Computed values

Task: estimate the r2SCAN+rVV10 result for the (021) Ca2InN surface (space group Cmcm).
Answer: electron work function 2.65 eV

When WSi2 (I4/mmm) is measured, the work function is 4.7 eV (approximate mid-value of reported values).
Task: estimate the DFT (PBE) result for the (103) α-tungsten disilicide surface.
Answer: electron work function 4.52 eV

Q: What does DFT (PBE) give for the (010) surface of NiB (space group Cmcm) (no spin)?
A: The electron work function is 5.01 eV.

Q: What does r2SCAN+rVV10 give for the (10-12) surface of LaPdAs (space group P63/mmc)?
A: The electron work function is 3.38 eV.

Q: What does DFT (PBE) give for the (10-10) surface of LiB (space group P63/mmc)?
A: The electron work function is 2.12 eV.

Q: What does r2SCAN+rVV10 give for the (102) gamma-zirconium monohydride surface (space group P42/mmc)?
A: The electron work function is 3.26 eV.

Q: What does DFT (PBE) give for the (110) VNi surface (space group P4/mmm) (treated as non-magnetic)?
A: The electron work function is 4.33 eV.

Q: What does r2SCAN meta-GGA give for the (001) AcIr3B2 surface (space group C2/m)?
A: The electron work function is 1.87 eV.